First-principles data

amorphous mixed oxide of indium, gallium and zinc in the atomic proportions 5:1:6, In atom (bonded to 4 O; to 5 O without the defect; 2.41 Å from the defect) at an O vacancy holding one H (charge +1; as H on metal; the missing O was bonded to 3 In and 1 Zn; nearest metals Zn at 2.0 Å, In at 2.3 Å, In at 2.4 Å, In at 2.8 Å and In at 2.8 Å) by LAK on r²SCAN geometries (remark: such values missed their lab check, which had only other elements; a learned potential made the glass) → ¹¹⁵In quadrupole coupling C_Q (eQV_zz/h) 276 MHz
amorphous mixed oxide of indium, gallium and zinc in the atomic proportions 2:3:1, In atom (bonded to 6 O; 3.70 Å from the defect) at interstitial H (charge +1; as a hydroxyl; nearest metals Ga at 2.4 Å, Ga at 2.7 Å, Ga at 2.7 Å, Ga at 3.4 Å and In at 3.5 Å) by LAK on r²SCAN geometries (remark: such values missed their lab check, which had only other elements; a learned potential made the glass) → ¹¹⁵In quadrupole coupling C_Q (eQV_zz/h) 168 MHz
amorphous InGaZnO4, In atom (bonded to 6 O; 3.98 Å from the defect) at an O vacancy with one H 3.4 Å away (charge -1; as H on metal; the missing O was bonded to 3 In and 1 Ga; the metals nearest to the vacant site are Ga at 1.5 Å, Zn at 1.9 Å, Ga at 2.2 Å, Zn at 3.2 Å and Ga at 3.3 Å) by DFT-r2SCAN (remark: such values missed their lab check, which had only other elements; a learned potential made the glass; metals trap two of the electrons, and in HSE06 such forms are almost never as stable as charge +1; the sign means little, as η is near 1) → ¹¹⁵In quadrupole coupling C_Q (eQV_zz/h) 144 MHz, electric field gradient asymmetry parameter 0.94
amorphous ternary oxide containing indium and zinc in a mole ratio of 1 to 5, In atom (bonded to 4 O; to 5 O without the defect; 2.42 Å from the defect) at an O vacancy with one H 2.3 Å away (charge -1; as H on metal; the missing O was bonded to 1 In and 4 Zn; the metals nearest to the vacant site are Zn at 1.5 Å, Zn at 1.7 Å, Zn at 2.0 Å, Zn at 2.4 Å and In at 2.4 Å) by HSE06 on r²SCAN geometries (remark: such values missed their lab check, which had only other elements; a learned potential made the glass; it may ionize in a larger cell; metals trap two of the electrons, and in HSE06 such forms are almost never as stable as charge +1) → ¹¹⁵In quadrupole coupling C_Q (eQV_zz/h) 162 MHz